Simulation summary

r2SCAN predicts that tetragonal LaHf2In3 in P4/mmm, No. 123 has a density of 9.483 g/cm³, a mean distance to the nearest neighbour of 3.088 Å, a lattice constant a of 3.781 Å, a lattice constant c of 10.29 Å and a mean distance from the Hf site to its 14 nearest neighbours of 3.313 Å.

PBEsol gives CdZn5S4Se2 in P3m1 (+3.38% shear strain between [11-20] and [1-100]) a lowest optical phonon at the zone centre (negative if imaginary) of 28.32 cm⁻¹.

PBEsol+D3 gives CsKPbF6 in P3m1 (-3% biaxial strain in the (0001) plane) a computed band gap of 3.74 eV.

GFN1-xTB (tight binding) gives Ti in P6/mmm (-2.4% uniaxial strain along [1-100]) a lowest optical phonon at the zone centre (negative if imaginary) of -54.43 cm⁻¹.

LDA gives Sn2CuIn in P4/mmm a volume of 21.3 Å³/atom.

PBEsol predicts that tetragonal CdSnZn2Te4 in I-4, No. 82 (uniaxial [001] strain of +1.5%, laterally clamped) has a lowest optical phonon at the zone centre (negative if imaginary) of 27.73 cm⁻¹.

r2SCAN gives tetragonal Ag2MnPbSe4 in I-42m, No. 121 a density of states within about 0.2 eV of the Fermi level of 0.441 states/eV per atom, a spin polarisation near the Fermi level of 25.59 % and a largest spin moment on one atom of 4.152 μB.

PBEsol predicts that monoclinic AlGa3SnAs2Se in Cm, No. 8 (remark: doubtful) has a hole mass (harmonic mean over directions) of 0.224 m_e.

LDA gives ZrPdGe in P63mc a volume of 17.0 Å³/atom.

SevenNet-0 (machine-learned potential) predicts that Au2AgZn in C2/m (remark: doubtful: it relaxed to a cell whose proportions differ from the given one's by over 8%; without LO-TO splitting) has a top optical phonon of 143 cm-1.

MACE-MPA-0 (machine-learned potential) predicts that rhombohedral ordered Mg0.25Cd0.75S0.5Se0.5 in R3m, No. 160 (remark: without LO-TO splitting) has a top optical phonon of 285 cm-1.

HSE06 predicts that orthorhombic Ba3SnS4 in Pmm2, No. 25 (under 4 GPa) has a computed band gap of 1.38 eV.